Calculated properties

Task: estimate the r²SCAN+rVV10 result for SnO2(100) with a Te3SeO8(001) overlayer.
Answer: interface separation energy 0.349 J/m2, shortest film–substrate distance 2.16 Å and interfacial dipole -1.44 eV

Q: What does r²SCAN+rVV10 give for InP(110) with a Mg2GeO4(110) overlayer?
A: The interface separation energy is 1.65 J/m2, the shortest film–substrate distance is 2.14 Å and the interfacial dipole is 0.512 eV.

Q: What does r²SCAN+rVV10 give for bcc W(110) with a VTc(110) overlayer, coincidence cell 2?
A: The interface separation energy is 5.86 J/m2, the shortest film–substrate distance is 2.50 Å and the contact potential difference (CPD) is -0.199 eV.

Task: estimate the r²SCAN+rVV10 result for Fd-3m Si(100) on I4/mmm K2HgO2(001).
Answer: interface separation energy 2.53 J/m2, shortest film–substrate distance 1.58 Å and interfacial dipole 1.70 eV

Q: What does r²SCAN+rVV10 give for P6/mmm HfB2(10-11) on C2/m CuAl(11-2)?
A: The interface separation energy is 3.14 J/m2, the shortest film–substrate distance is 2.04 Å and the contact potential difference (CPD) is -0.135 eV.

Q: What does r²SCAN+rVV10 give for MoSe2(0001) with a Ba3P14(010) overlayer, coincidence cell 2?
A: The interface separation energy is 0.188 J/m2, the shortest film–substrate distance is 3.08 Å and the interfacial dipole is 0.125 eV.

Q: What does r²SCAN+rVV10 give for tetragonal GeO2(110) with a Ba3P4(110) overlayer?
A: The interface separation energy is 1.07 J/m2, the shortest film–substrate distance is 2.58 Å and the interfacial dipole is -2.33 eV.

Task: estimate the r²SCAN+rVV10 result for I4/mmm TiGa3(101) on P42/mnm SnO2(101) (remark: this method failed a lab check: work of separation).
Answer: interface separation energy 2.65 J/m2